First-principles data

Task: estimate the HSE06 on r²SCAN geometries result for an O atom (bonded to 1 In, 1 Ga and 1 Zn; 3.55 Å from the defect) at interstitial H (charge -1; as a hydroxyl; nearest metals Ga at 2.4 Å, Ga at 2.4 Å, Zn at 2.6 Å, Zn at 3.1 Å and Zn at 3.1 Å) in InGaZnO4 (amorphous) (remark: such values missed their lab check; a learned potential made the glass; metals trap two of the electrons, and in HSE06 such forms are almost never as stable as charge +1; includes a lasting rearrangement of the glass; the sign means little, as η is near 1).
Answer: quadrupole coupling C_Q of ¹⁷O -3.13 MHz